[PET-MAD-S 1.6 (machine-learned potential)] strontium platinum oxide SrPtO₃ [P6₃/mmc, #194]: volume = 14.1 Å³ per atom
[DFT-HSE06] niobium molybdenum oxide Nb₂MoO₈ [Cmm2, #35], +3% (001) biaxial strain: volume = 14.5 Å³ per atom